Compound; Symmetry; System; Theory; Result
Ni₂SnO₅ (nickel tin oxide); #12; -; r2SCAN+U+rVV10; net magnetic moment μ 0.0 μB per atom
Ga2AlSbTe6; P1; no spin; r2SCAN+rVV10; volume per atom 32 Å³ per atom